Q: What does PET-MAD-S 1.6 (machine-learned potential) give for trigonal MgHgZnTe3 [P3m1]?
A: The formation energy from the elements is -0.61 eV atom⁻¹.

Q: What does DFT-LDA give for a (100) film of Mg2Ge3O8 (about 10 Å thick (on the ordered crystal's own axes), with Zn for the outermost Mg)?
A: The calculated electronic band gap is 3.20 eV.

Q: What does GGA-PBE give for the (001) surface of HfO2 [Pbca] (10.2 Å film)?
A: The mean nearest-neighbour distance is 2.035 angstrom, the film thickness t from the outermost nuclear positions is 9.323 angstrom and the shortest nearest-neighbor distance is 1.956 angstrom.

Q: What does GGA-PBEsol give for monoclinic Ta3Nb2VAsP5 [Cm]?
A: The formation energy from the elements is -0.95 eV atom⁻¹.

Task: estimate the vdW-DF-C09 result for monoclinic AlVSe2Te2 [Pm] (remark: doubtful: it includes the strain energy of another functional's geometry).
Answer: formation energy from the elements -0.48 eV atom⁻¹

Task: estimate the MS2 result for the neutral phosphorus vacancy (V_P) in tetragonal Al3PAs2 [I-4m2] (30 atoms per supercell, pure elements as reference) (remark: doubtful: it includes the strain energy of another functional's geometry).
Answer: E_f 4.88 eV

Task: estimate the AM05 result for gallium incorporated on the lead sublattice (Ga_Pb) (next to 3 Se and 3 Te) in trigonal Pb3Se2Te [P-3m1] (-1.5% biaxial strain in the (0001) plane (cubic {111}), 16.7% Ga substitution).
Answer: calculated gap between the highest occupied and lowest unoccupied levels 0.000 eV

Q: What does PBE+D3(BJ) give for a sheet of Al2InGaTeSe3 [Cm] (4 layers) (remark: doubtful)?
A: The VBM depth below vacuum is 5.57 eV.

Q: What does GGA-PBEsol give for a neutral zirconium-on-titanium antisite defect (Zr_Ti) (site 1 of 2) in monoclinic Zr3Ti4N7 [C2/m] (supercell of 42 atoms)?
A: The average outward movement of the atoms coordinating the defect site is 0.058 angstrom and the largest host-atom relaxation distance is 0.066 angstrom.

Q: What does PET-OMat-S (machine-learned potential) give for trigonal Ga3AlAs4(11-20) [P3m1] (t_film = 6.0 Å)?
A: The specific surface energy is 0.56 J m⁻².

Q: What does PET-MAD-S 1.6 (machine-learned potential) give for monoclinic niobium diarsenide(1 0 0) [C2/m] (t_film = 12.3 Å)?
A: The specific surface energy is 1.49 J m⁻².

Task: estimate the GGA-PBEsol result for cubic Cs3AgCl4 [Pm-3m].
Answer: ρ 3.713 g/cm3, mean nearest-neighbour distance 3.309 angstrom, a 6.619 angstrom, average distance d_avg from Cs to the 6 nearest atoms 3.309 angstrom and average distance d_avg from Ag to the 6 nearest atoms 3.309 angstrom

Q: What does HSE06@PBE give for a sheet of 2H-WSSe [P6_3mc] (3-layer slab) (remark: doubtful)?
A: The VBM depth below vacuum is 3.85 eV.

Task: estimate the HSE result for a sheet of orthorhombic WMoSe4 [Pmmn] (4-layer slab).
Answer: EA 3.85 eV

Task: estimate the GGA-PBEsol result for TlSe-type thallium indium sulfide(1 0 0) (t_film = 3.9 Å).
Answer: VBM depth below vacuum 5.65 eV

Task: estimate the GGA-PBEsol result for the (110) surface of LiAgTe [F-43m] (11.5 Å film).
Answer: specific surface energy 0.30 J m⁻²